rev-vdW-DF2 gives the reaction Hf(CH3O)(MeCp)2(CH3)(NH)* → Hf(CH3O)(MeCp)2(CH3)* + NH* on Hf/N-terminated HfN(100) (remark: this method missed its lab check) a forward activation barrier from the adsorbed reactant of 1.67 eV.

r2SCAN+rVV10//rev-vdW-DF2 predicts that the SiH2I2* → SiH2I* + I* step on Si-terminated t-WSi2(112) at a N(CH3)2 precoverage of 4.0 nm⁻² (supercell area of 1.24 nm²) (remark: the same calculation in rev-vdW-DF2 missed its lab check on clean surfaces' barriers; the barrier may be too high, as the path starts above the reactants' lowest state; the saddle has no imaginary mode on a rigid slab; the layer rearranges into a higher form than its reference, and a lower one may exist) has a forward activation barrier from the adsorbed reactant of 0.79 eV, a reverse activation energy relative to the separately adsorbed products of 1.85 eV and an apparent activation barrier, referenced to the gas-phase reactant of 0.37 eV.

rev-vdW-DF2 gives the reaction Ru(Me-amd)2(CO)2* → Ru(Me-amd)2(CO)* + CO* on Ru(0001) precovered with 3.8 NH per nm² (1.59 nm² cell, Me-amd: N,N'-dimethylacetamidinate) (remark: this method missed its lab check on clean surfaces' barriers) a forward activation barrier from the adsorbed reactant of 0.34 eV and an apparent activation barrier, referenced to the gas-phase reactant of -3.37 eV.

optB88-vdW//rev-vdW-DF2 gives the reaction Ir(EtCp)(chd)* → Ir(cyclo[C(CHCH3)CHCHCHCH])(chd)* + H* on Ir(111) precovered with 5.6 CO per nm² (1.61 nm² cell, chd: 1,3-cyclohexadiene) (remark: the same calculation in rev-vdW-DF2 missed its lab check on clean surfaces' barriers) a forward activation barrier from the adsorbed reactant of 0.92 eV and a ΔE_a,app (covered − clean), with gas-phase reference states of 0.16 eV.

RPBE//rev-vdW-DF2 predicts that dissociation of MoO2(acac)2* into MoO(acac)2* and O* on Mo(110) predosed with 11.4 Si per nm² (1.75 nm² cell, acac: acetylacetonate) (remark: the surface itself rearranges; only an estimate, as no saddle converged) has a forward activation barrier from the adsorbed reactant of 2.16 eV and an apparent activation barrier, referenced to the gas-phase reactant of 0.54 eV.

rev-vdW-DF2 gives the reaction HCOOH* → HCO* + OH* on Rh(111) precovered with 3.0 CH2CHCH2 per nm² (1.01 nm² cell) (remark: this method missed its lab check on clean surfaces' barriers) a forward activation barrier from the adsorbed reactant of 0.33 eV.

RPBE//rev-vdW-DF2 predicts that the reaction Al(iPr-amd)(CH3)2* → Al(iPr-amd)(CH3)* + CH3* on Al-terminated Ni2Al3(10-11) (iPr-amd: N,N'-diisopropylacetamidinate) (remark: the barrier may be too low, as DFT didn't follow the whole path; the barrier may be far too high, as the path may not begin at the reactant's lowest pose; the reactant is unbound in this method, so this means little) has a forward activation barrier from the adsorbed reactant of 0.22 eV.

r2SCAN+rVV10//rev-vdW-DF2 gives the reaction Ru(C6H6)(chd)* → Ru(chd)* + C6H6* on Al-terminated RuAl(100) precovered with 1.9 CH3CH(CH2)CH3 per nm² (1.61 nm² cell, chd: 1,3-cyclohexadiene) (remark: the same calculation in rev-vdW-DF2 missed its lab check on clean surfaces' barriers; only an estimate, as no saddle converged) a forward activation barrier from the adsorbed reactant of 1.41 eV and an apparent activation barrier, referenced to the gas-phase reactant of 0.74 eV.

optB88-vdW//rev-vdW-DF2 predicts that the reaction C6H6* → cyclo[CCHCHCHCHCH]* + H* on Mo/Si-terminated tetragonal MoSi2(110) (remark: the same calculation in rev-vdW-DF2 missed its lab check) has a forward activation barrier from the adsorbed reactant of 0.92 eV and an apparent activation barrier, referenced to the gas-phase reactant of 0.10 eV.

RPBE//rev-vdW-DF2 predicts that the reaction AlH3I* → AlH3* + I* on Al-terminated D023-ZrAl3(110) has a forward activation barrier from the adsorbed reactant of 0.07 eV.

r2SCAN+rVV10//rev-vdW-DF2 predicts that the reaction CH3CH(CH2)NC(CH3)NCH(CH3)CH3* → CH3CH(CH2)NC(CH2)NCH(CH3)CH3* + H* on Ni/Si-terminated NiSi(010) (axes b < a < c) (remark: the same calculation in rev-vdW-DF2 missed its lab check) has a forward activation barrier from the adsorbed reactant of 0.77 eV.

RPBE//rev-vdW-DF2 predicts that the reaction HI* → H* + I* on Si-terminated PtSi(011) (axes b < a < c) precovered with 6.3 I per nm² (supercell area of 1.58 nm²) (remark: the surface itself rearranges) has a forward activation barrier from the adsorbed reactant of 1.69 eV, a reverse activation energy relative to the separately adsorbed products of 0.86 eV and an apparent activation barrier, referenced to the gas-phase reactant of 1.74 eV.

RPBE//rev-vdW-DF2 predicts that the reaction AlCl3* → AlCl2* + Cl* on Al-terminated θ-CuAl2(001) precovered with 6.8 I per nm² (1.46 nm² cell) (remark: the surface itself rearranges; the saddle has no imaginary mode on a rigid slab; the layer rearranges into a higher form than its reference, and a lower one may exist) has a forward activation barrier from the adsorbed reactant of 1.90 eV.

optB88-vdW//rev-vdW-DF2 predicts that the elementary step Si(CH3)3* + * → Si(CH3)2* + CH3* on Pt(111) (remark: the same calculation in rev-vdW-DF2 missed its lab check) has a forward activation barrier from the adsorbed reactant of 0.53 eV.

r2SCAN+rVV10//rev-vdW-DF2 predicts that the reaction Ni(CH2CHCH2)2* → Ni(CH2CHCH2)* + CH2CHCH2* on Ni-terminated δ-Ni2Si(100) (axes b < a < c) precovered with 2.9 N(CH3)2 per nm² (supercell area of 1.05 nm²) (remark: the same calculation in rev-vdW-DF2 missed its lab check on clean surfaces' barriers; the layer rearranges into a higher form than its reference, and a lower one may exist; an adsorbed state may be short-lived; DFT didn't follow the whole path) has a forward activation barrier from the adsorbed reactant of 0.27 eV.

rev-vdW-DF2 gives the reaction Al(CH3CH(CH2)CH3)Cl2* → Al(CH3CH(CH2)CH3)Cl* + Cl* on Al/Cu-terminated η2-CuAl(001) (axes b < c < a) (remark: this method missed its lab check) a forward activation barrier from the adsorbed reactant of 0.58 eV and an apparent activation barrier, referenced to the gas-phase reactant of -1.64 eV.

rev-vdW-DF2 gives the reaction Al(CH2CHCH2)Cl* → AlCl* + CH2CHCH2* on Al-terminated NiAl(100) (remark: this method missed its lab check; the saddle has no imaginary mode on a rigid slab; the barrier may be too low, as DFT didn't follow the whole path) a forward activation barrier from the adsorbed reactant of 0.21 eV.

r2SCAN+rVV10//rev-vdW-DF2 gives the surface reaction SiHF3(a) → SiHF2(a) + F(a) on the Si termination of HfSi(210) (unit cell axes b < c < a) (remark: the same calculation in rev-vdW-DF2 missed its lab check) a forward activation barrier from the adsorbed reactant of 0.29 eV and an apparent activation barrier, referenced to the gas-phase reactant of -0.92 eV.

RPBE//rev-vdW-DF2 gives the reaction Ti(N(CH3)2)4* → Ti(CH3NCH2)(N(CH3)2)3* + H* on Si-terminated C54-TiSi2(111) precovered with 5.5 I per nm² (supercell area of 1.82 nm²) (remark: the barrier may be too high, as the path starts above the reactants' lowest state; the reactant is unbound in this method, so this means little) a forward activation barrier from the adsorbed reactant of 1.00 eV.

rev-vdW-DF2 predicts that the reaction CoH(PF3)4* → CoH(PF3)3* + PF3* on Si-terminated CoSi2(111) precovered with 4.7 I per nm² (1.49 nm² cell) (remark: this method missed its lab check on clean surfaces' barriers; only an estimate, as no saddle converged) has a forward activation barrier from the adsorbed reactant of 1.92 eV, an apparent activation barrier, referenced to the gas-phase reactant of 1.44 eV and a ΔE_a,app (covered − clean), with gas-phase reference states of 0.35 eV.

RPBE//rev-vdW-DF2 gives the reaction Ni(tmeda)(C2H5)Cl* → Ni(tmeda)(C2H4)Cl* + H* on Ni(111) (tmeda: tetramethylethylenediamine) a forward activation barrier from the adsorbed reactant of 0.76 eV.

optB88-vdW//rev-vdW-DF2 predicts that the reaction TaCp(CO)2* → TaCp(CO)* + CO* on N-terminated ε-TaN(10-11) (remark: the same calculation in rev-vdW-DF2 missed its lab check; a pose with a barely broken bond is lower) has a forward activation barrier from the adsorbed reactant of 0.04 eV.